Simulation summary

Calculations on LiOH·H2O [Ima2] with r2SCAN+D4 yield a modulus of rigidity of 17 GPa and an elastic modulus (E) of 45 GPa.
With DFT (r2SCAN), we obtain for intermetallic MoIrPt2 [C2/m] a modulus of rigidity of 158 GPa and an elastic modulus (E) of 404 GPa.
With DFT (r2SCAN), we obtain for intermetallic TiRu2Ga2 [I4/mmm] a modulus of rigidity of 121 GPa and an elastic modulus (E) of 303 GPa.
Calculations on Ag2GaO3 [C2/m] with DFT (r2SCAN) yield a modulus of rigidity of 38 GPa and an elastic modulus (E) of 104 GPa.
With r2SCAN+rVV10, we obtain for W2MoSe3S3 [Cmc21] a modulus of rigidity of 40 GPa and an elastic modulus (E) of 97 GPa.
With DFT (r2SCAN), we obtain for the yttrium bismuth antimonide Y5BiSb4 [I4/m] a modulus of rigidity of 39 GPa and an elastic modulus (E) of 97 GPa.
With DFT (r2SCAN), we obtain for intermetallic Fe2Co3Al [P-3m1] a modulus of rigidity of 123 GPa and an elastic modulus (E) of 307 GPa.
With DFT (r2SCAN), we obtain for intermetallic Cu5Al [P-62m] a modulus of rigidity of 56 GPa and an elastic modulus (E) of 151 GPa.
Calculations on rhodium silicide [P63/mmc] with DFT (r2SCAN) yield a modulus of rigidity of 62 GPa and an elastic modulus (E) of 169 GPa.
Calculations on the calcium ruthenium oxide Ca4Ru6O19 [I23] with DFT (r2SCAN) yield a modulus of rigidity of 37 GPa and an elastic modulus (E) of 100 GPa.
With r2SCAN+rVV10, we obtain for CsSe3S3 [P-1] a modulus of rigidity of 4 GPa and an elastic modulus (E) of 11 GPa.
With r2SCAN+U+rVV10, we obtain for the lutetium tungsten oxide LuWO4 [P2/c] a modulus of rigidity of 78 GPa and an elastic modulus (E) of 204 GPa.
Calculations on MoB2O6 [Pmn21] with DFT (r2SCAN) yield a modulus of rigidity of 23 GPa and an elastic modulus (E) of 51 GPa.
With DFT (r2SCAN), we obtain for the rubidium titanium oxide RbTiO3 [C2/m] a modulus of rigidity of 27 GPa and an elastic modulus (E) of 67 GPa.
With r2SCAN+U, we obtain for Ti5W4O12(PO4)7 [P1] a modulus of rigidity of 55 GPa and an elastic modulus (E) of 127 GPa.
Calculations on Ni(HNO3)(NO3)2 [Pc] with r2SCAN+U+rVV10 yield a modulus of rigidity of 10 GPa and an elastic modulus (E) of 26 GPa.